{"compound": "hexagonal CuBi", "space_group": "P6₃/mmc", "system": "Si_Bi defect, 1/16 substitution", "method": "DFT-PBEsol", "substitutional energy [eV]": 0.41}